{"formula": "Si on Ru's site in a stack of amorphous HfO2 between Ru(0001) electrodes", "case": "electrode plane in contact with the oxide, interface 1, first shell of 1 Hf + 9 Ru, defect coverage 10.5×10¹³ cm⁻²", "xc": "LAK", "remark": "one site in one model; not checked against measurements", "defect formation energy at the electrode's Fermi energy, with chemical potentials taken from Si and hcp Ru [eV]": -1.43}
{"formula": "interstitial F in a stack of orthorhombic Hf0.5Zr0.5O2 between TiN(111) electrodes with 5.6 more O per nm²", "case": "2.4 Å from the terminating plane of the electrode at interface 1, density per area 6.3×10¹³ cm⁻²", "xc": "r2SCAN", "remark": "one site in one model; not checked against measurements", "defect formation energy, E_F set by the metal electrode, μ from the total energy of the F₂ molecule [eV]": -3.70}
{"formula": "interstitial hydrogen in an amorphous HfO₂ stack between TaN(001) electrodes", "case": "2.1 Å from the terminating plane of the electrode at interface 1, density per area 8.0×10¹³ cm⁻²", "xc": "LAK", "remark": "one site in one model; not checked against measurements", "defect formation energy, E_F set by the metal electrode, μ from the total energy of the H₂ molecule [eV]": -0.65}
{"formula": "H_i in an m-HfO₂(010) stack with TiN(001) electrodes on both sides", "case": "in the electrode, 3.1 Å from interface 1, 9.4×10¹³ cm⁻²", "xc": "r2SCAN", "remark": "one site in one model; not checked against measurements", "defect formation energy, E_F set by the metal electrode, μ from the total energy of the H₂ molecule [eV]": 2.35}
{"formula": "O vacancy in an W(110)-electrode stack of amorphous HfO₂ holding 6.2 more O per nm²", "case": "site in the amorphous HfO₂ film with 3 Hf bonds, 8.0 Å from the electrode's outermost plane at interface 2, 8.8×10¹³ cm⁻²", "xc": "HSE06", "remark": "one site in one model; not checked against measurements", "defect formation energy, E_F set by the metal electrode, μ from the total energy of the O₂ molecule [eV]": 6.89, "scavenging energy for moving this site's O to an interstitial site inside the electrode (negative = favourable) [eV]": 7.47, "energy change on moving this site's O atom to the closer interface (negative if energetically favorable) [eV]": 2.89}
{"formula": "an O vacancy in a stack of monoclinic ZrO2(010) between TiN(001) electrodes with 5.5 more O per nm²", "case": "6.7 Å from the electrode's outer plane at interface 2, in the monoclinic ZrO2, at a site bonded to 3 Zr, 9.2×10¹³ per cm²", "xc": "HSE06", "remark": "one site in one model; a lone defect's would differ; not checked against measurements", "defect formation energy, E_F set by the metal electrode, μ from the total energy of the O₂ molecule [eV]": 5.62, "electrode scavenging energy for this O, substituting an interior N that is pushed to or towards the interface, negative if favorable [eV]": 4.70, "ΔE(O at this site + existing V_N in electrode → O on the N site), negative if downhill [eV]": 1.17, "energy change on moving this site's O atom to the closer interface (negative if energetically favorable) [eV]": 4.02}
{"formula": "oxygen vacancy in an O-rich Mo(110)/m-HfO₂(010)/Mo(110) stack (5.6 additional O per nm²)", "case": "1.9 Å from the outermost atomic plane of the electrode at interface 1, coordinated by 2 Hf and 1 Mo, 9.4×10¹³ cm⁻²", "xc": "PBEsol", "remark": "one site in one model; not checked against measurements", "defect formation energy, E_F set by the metal electrode, μ from the total energy of the O₂ molecule [eV]": 4.82, "scavenging energy for moving this site's O to an interstitial site inside the electrode (negative = favourable) [eV]": 3.85, "energy change on moving this site's O atom to the closer interface (negative if energetically favorable) [eV]": 1.04}
{"formula": "substitutional Nb_Al in the a-Al₂O₃-based stack between Mo(110) electrodes, O excess 6.2 nm⁻²", "case": "at interface 1, 2.1 Å from the electrode's outer plane, bonded to 5 O, 8.9×10¹³ per cm²", "xc": "PBEsol", "remark": "one site in one model; not checked against measurements", "formation energy at the electrode's Fermi level (against bcc Nb and fcc Al) [eV]": 1.24}
{"formula": "F_i in an Pt(111)/a-HfO₂/Pt(111) stack", "case": "1.9 Å from the terminating plane of the electrode at interface 1, density per area 9.9×10¹³ cm⁻²", "xc": "PBEsol", "remark": "one site in one model; only metastable here; not checked against measurements", "defect formation energy, E_F set by the metal electrode, μ from the total energy of the F₂ molecule [eV]": -2.34}
{"formula": "interstitial O in a Ti₃AlC(001)/m-HfO₂(001)/Ti₃AlC(001) stack", "case": "1.9 Å from the terminating plane of the electrode at interface 1, density per area 7.5×10¹³ cm⁻²", "xc": "HSE06", "remark": "one site in one model; run without spin; not checked against measurements", "defect formation energy, E_F set by the metal electrode, μ from the total energy of the O₂ molecule [eV]": -5.36}
{"formula": "substitutional Al_Si in the a-SiO₂-based stack between Ru(0001) electrodes, O excess 1.1 nm⁻²", "case": "site in the amorphous SiO₂ film with 4 O bonds, 5.0 Å from the electrode's outermost plane at interface 1, 10.5×10¹³ cm⁻²", "xc": "r2SCAN", "remark": "one site in one model; includes another atom's leaving its site; includes a wider rearrangement of the stack; not checked against measurements", "formation energy at the electrode's Fermi level (against fcc Al and Si) [eV]": -0.45}
{"formula": "an O vacancy in a stack of orthorhombic Hf0.5Zr0.5O2 between W(001) electrodes", "case": "6.5 Å from the electrode's outer plane at interface 2, in the orthorhombic Hf0.5Zr0.5O2, at a site bonded to 2 Hf + 1 Zr, 7.5×10¹³ per cm²", "xc": "LAK", "remark": "one site in one model; includes a wider rearrangement of the stack; not checked against measurements", "defect formation energy, E_F set by the metal electrode, μ from the total energy of the O₂ molecule [eV]": 5.61, "scavenging energy for moving this site's O to an interstitial site inside the electrode (negative = favourable) [eV]": 5.61, "energy change on moving this site's O atom to the closer interface (negative if energetically favorable) [eV]": 0.69}
{"formula": "V_O in TaN(001)/a-Al₂O₃/TaN(001) with 4.8 additional O/nm²", "case": "2.0 Å from the outermost atomic plane of the electrode at interface 1, coordinated by 2 Al and 1 Ta, 8.0×10¹³ cm⁻²", "xc": "r2SCAN", "remark": "one site in one model; includes another atom's leaving its site; includes a wider rearrangement of the stack; not checked against measurements", "defect formation energy, E_F set by the metal electrode, μ from the total energy of the O₂ molecule [eV]": 5.31, "scavenging energy for moving this site's O to an interstitial site inside the electrode (negative = favourable) [eV]": 4.32, "energy change on moving this site's O atom to the closer interface (negative if energetically favorable) [eV]": 2.41}